Simulation summary

According to PBE0-D3(BJ)/SMD//B3LYP-D4, the Si–Cl bond-breaking reaction of Si(SiH3)3–Cl, a cluster model for Si following halogen-based etching, with HF2⁻(aq) (extra explicit waters: 6, etchant: 1 M, mechanism: associative) (remark: this method missed its lab check; the change with temperature is unreliable; rough, as its top isn't a saddle) has a log10 of the reaction rate per bond in 1/s from the Eyring equation at 80 °C with 1 M etchant of 4.8.
According to ωB97M-V/C-PCM//B3LYP-D4, In–O bond cleavage in InCl2(H2O)-OIn(OH)2(H2O) (a cluster model of In2O3) by HF together with H3O⁺ in aqueous solution (1 M pre-complexed etchant, +3 explicit H2O, new metal-ligand bond forms first) (remark: this method missed its lab check; the change with temperature is unreliable; the metal has fewer neighbors than in many solids, so may react far more easily than its film; the metal may hold too few waters; ωB97M-V's barriers on metals are below measured ones; forms with a further bridge, which can be much lower, were left out) has a log10 of the per-bond transition state theory rate in s⁻¹ at 80 °C with 1 M preformed etchant complex of 5.3.
At the r²SCAN-D4/SMD//B3LYP-D4 level, the aqueous cleavage of the Si-C bond of SiF3-CH=CH2 (a cluster model of a low-k film, as made or after a plasma) by OH⁻ (3 further explicit waters, etchant at 1 mol/L, associative path) (remark: this method missed its lab check; the change with temperature is unreliable) shows a log10 of the reaction rate per bond in 1/s from the Eyring equation at 80 °C with 1 M etchant of -3.8.
At the ωB97M-V/C-PCM//B3LYP-D4 level, rupture of the Si–O bond of Si(OSiH3)3-OH (a molecular model of SiO2) by F⁻-assisted water attack in aqueous medium (extra explicit waters: 3, etchant: 1 M, mechanism: associative) (remark: this method missed its lab check; the change with temperature is unreliable) shows a log10 of the reaction rate per bond in 1/s from the Eyring equation at 80 °C with 1 M etchant of 0.8.